{"compound": "BiCa16Si7O31F", "space_group": "P1, no. 1", "method": "PBE0", "cell volume per atom [Å³ per atom]": 14.1}
{"compound": "Cu5CsO3", "space_group": "R-3m, no. 166", "system": "(11-23) surface", "method": "r2SCAN+U+rVV10", "remark": "perhaps lowered by a distortion", "surface formation energy [J/m2]": 0.67}